| crystal | symmetry | experiment | functional | calculated density [g/cm^3] | nearest-neighbor distance averaged over all atoms [Å] | cell parameter a [Å] | c [Å] | average distance from the Sb site to its 11 nearest neighbors [Å] |
|---|---|---|---|---|---|---|---|---|
| K3Sb | P63/mmc | density = 2.35 g/cm³ (Na3As type), a = 6.025, c = 10.693 Å (Na3As type) | DFT (PBE) | 2.247 | 3.568 | 6.125 | 10.88 | 3.793 |